{"compound": "InSnSe3", "space_group": "P-1", "method": "PBEsol", "remark": "without LO-TO splitting", "highest Γ-point phonon frequency [cm-1]": 198}
{"compound": "Ag2AuSr", "space_group": "R3m", "method": "PBEsol", "remark": "without LO-TO splitting", "highest Γ-point phonon frequency [cm-1]": 165}
{"compound": "AlPt2Co3", "space_group": "P4/mmm", "method": "MACE-MPA-0 (machine-learned potential)", "remark": "without LO-TO splitting", "highest Γ-point phonon frequency [cm-1]": 237}
{"compound": "AgPdY2", "space_group": "P4/mmm", "method": "PET-MAD-S 1.6 (machine-learned potential)", "remark": "without LO-TO splitting", "highest Γ-point phonon frequency [cm-1]": 168}
{"compound": "InZnAu2Ba", "space_group": "I-4m2", "method": "PET-OMat-S (machine-learned potential)", "remark": "without LO-TO splitting", "highest Γ-point phonon frequency [cm-1]": 126}
{"compound": "La3Te2S", "space_group": "P-3m1", "method": "PBEsol", "remark": "without LO-TO splitting", "highest Γ-point phonon frequency [cm-1]": 255}
{"compound": "ZrTi2Nb2N5", "space_group": "I4mm", "method": "PBEsol", "remark": "without LO-TO splitting", "highest Γ-point phonon frequency [cm-1]": 600}
{"compound": "ordered Sr0.2Ca0.8O", "space_group": "C2/m", "method": "rigid-ion Morse (force field)", "remark": "without LO-TO splitting", "highest Γ-point phonon frequency [cm-1]": 531}
{"compound": "ZnCr2C", "space_group": "R-3m", "method": "MACE-MPA-0 (machine-learned potential)", "remark": "without LO-TO splitting", "highest Γ-point phonon frequency [cm-1]": 532}
{"compound": "Zn2Pd6B", "space_group": "Fm-3m", "method": "PET-MAD-S 1.6 (machine-learned potential)", "remark": "without LO-TO splitting", "highest Γ-point phonon frequency [cm-1]": 604}
{"compound": "Al4NiLa2Ge2", "space_group": "I4/mmm", "method": "PET-OMat-S (machine-learned potential)", "remark": "without LO-TO splitting", "highest Γ-point phonon frequency [cm-1]": 367}
{"compound": "GaIn8Mg6", "space_group": "R-3", "method": "PET-MAD-S 1.6 (machine-learned potential)", "remark": "without LO-TO splitting", "highest Γ-point phonon frequency [cm-1]": 260}
{"compound": "Co6Fe5Si", "space_group": "Immm", "method": "PBEsol", "remark": "without LO-TO splitting", "highest Γ-point phonon frequency [cm-1]": 342}
{"compound": "SnPb3S2Se2", "space_group": "P4/mmm", "method": "PBEsol", "remark": "without LO-TO splitting", "highest Γ-point phonon frequency [cm-1]": 178}
{"compound": "CuPt4Co3", "space_group": "P4/mmm", "method": "PBEsol", "remark": "without LO-TO splitting", "highest Γ-point phonon frequency [cm-1]": 267}
{"compound": "Pt5Rh5Nb2", "space_group": "C2/m", "method": "PET-MAD-S 1.6 (machine-learned potential)", "remark": "without LO-TO splitting", "highest Γ-point phonon frequency [cm-1]": 213}
{"compound": "Zr3C", "space_group": "R-3m", "method": "PET-MAD-S 1.6 (machine-learned potential)", "remark": "without LO-TO splitting", "highest Γ-point phonon frequency [cm-1]": 498}
{"compound": "Sc3SbSe2", "space_group": "C2/c", "method": "PBEsol", "remark": "without LO-TO splitting", "highest Γ-point phonon frequency [cm-1]": 256}
{"compound": "Sc4SiSe3", "space_group": "I4/mmm", "method": "PBEsol", "remark": "without LO-TO splitting", "highest Γ-point phonon frequency [cm-1]": 360}
{"compound": "CdHg3ZnTe5", "space_group": "R3m", "method": "Stillinger-Weber (force field)", "remark": "without LO-TO splitting", "highest Γ-point phonon frequency [cm-1]": 260}
{"compound": "Ni5Rh4", "space_group": "I4/mmm", "method": "PBEsol", "remark": "without LO-TO splitting", "highest Γ-point phonon frequency [cm-1]": 261}
{"compound": "Zr2La2O5Te2", "space_group": "I4/mmm", "method": "SevenNet-0 (machine-learned potential)", "remark": "without LO-TO splitting", "highest Γ-point phonon frequency [cm-1]": 613}
{"compound": "Pd5Pt", "space_group": "C2/m", "method": "EAM (force field)", "remark": "without LO-TO splitting", "highest Γ-point phonon frequency [cm-1]": 218}
{"compound": "TiRb2F5", "space_group": "Immm", "method": "SevenNet-l3i5 (machine-learned potential)", "remark": "without LO-TO splitting", "highest Γ-point phonon frequency [cm-1]": 486}